{"formula": "Na3CePu2Se6", "sg": "C2/m", "xc": "r²SCAN+rVV10", "minimum Pu–Se interatomic distance [angstrom]": 2.93, "minimum Ce–Se interatomic distance [angstrom]": 2.97, "minimum Na–Se interatomic distance [angstrom]": 3.02}
{"formula": "Y9Mg3C2", "sg": "P-3m1", "xc": "r2SCAN meta-GGA", "minimum Y–C interatomic distance [angstrom]": 2.40, "minimum Y–Mg interatomic distance [angstrom]": 3.53}
{"formula": "K3BiPu2S6", "sg": "C2/m", "xc": "r²SCAN+rVV10", "minimum Pu–S interatomic distance [angstrom]": 2.81, "minimum Bi–S interatomic distance [angstrom]": 2.84, "minimum K–S interatomic distance [angstrom]": 3.17}
{"formula": "Cs3TbY2S6", "sg": "C2/m", "xc": "r²SCAN+rVV10", "minimum Tb–S interatomic distance [angstrom]": 2.77, "minimum Y–S interatomic distance [angstrom]": 2.77, "minimum Cs–S interatomic distance [angstrom]": 3.46}
{"formula": "Sc13In2", "sg": "P-1", "xc": "r2SCAN meta-GGA", "minimum Sc–In interatomic distance [angstrom]": 2.97, "shortest Sc–Sc distance [angstrom]": 3.05}
{"formula": "Ca2NAt", "sg": "R-3m", "xc": "r2SCAN meta-GGA", "minimum Ca–N interatomic distance [angstrom]": 2.52, "minimum Ca–At interatomic distance [angstrom]": 3.37}
{"formula": "Li4Mg2PbSn", "sg": "P-4m2", "xc": "r2SCAN meta-GGA", "shortest Li–Li distance [angstrom]": 2.94, "minimum Li–Mg interatomic distance [angstrom]": 2.94, "minimum Mg–Sn interatomic distance [angstrom]": 2.94, "minimum Li–Pb interatomic distance [angstrom]": 2.96}
{"formula": "YTiSb", "sg": "I4/mmm", "xc": "r2SCAN meta-GGA", "minimum Ti–Sb interatomic distance [angstrom]": 2.94, "minimum Y–Sb interatomic distance [angstrom]": 3.09}
{"formula": "C15H17O4P", "sg": "P2_1", "xc": "r²SCAN+rVV10", "minimum C–H interatomic distance [angstrom]": 1.08, "shortest C–C distance [angstrom]": 1.37, "minimum C–O interatomic distance [angstrom]": 1.39, "minimum P–O interatomic distance [angstrom]": 1.46}
{"formula": "K4I3Cl", "sg": "Cmmm", "xc": "r²SCAN+rVV10", "minimum K–Cl interatomic distance [angstrom]": 3.26, "minimum K–I interatomic distance [angstrom]": 3.42}
{"formula": "RhIr4Ga5", "sg": "P4/mmm", "xc": "r2SCAN meta-GGA", "minimum Rh–Ga interatomic distance [angstrom]": 2.59, "minimum Ir–Ga interatomic distance [angstrom]": 2.61}
{"formula": "Y4InTe3", "sg": "Cmmm", "xc": "r²SCAN+rVV10", "minimum Y–In interatomic distance [angstrom]": 2.99, "minimum Y–Te interatomic distance [angstrom]": 3.09}